DFT results

With optB86b-vdW, we obtain for a (10-10) thin film of Co-Au-Sn compound CoAuSn4 (around 8 Å thick, {211} surface in the parent cubic setting) a DOS near E_F (about ±0.2 eV) of 0.601 states/eV per atom. Calculations on rhodium nickel silicide (RhNiSi4) (R-3m, #166) with DFT (PBEsol) yield a DOS near E_F (about ±0.2 eV) of 0.189 states/eV per atom, a Hill shear modulus of 49.60 GPa, a VRH Young's modulus of 135.6 GPa, an elastic stiffness constant C11 of 241.3 GPa, an elastic stiffness constant C12 of 131.3 GPa and an elastic stiffness constant C13 of 127.1 GPa.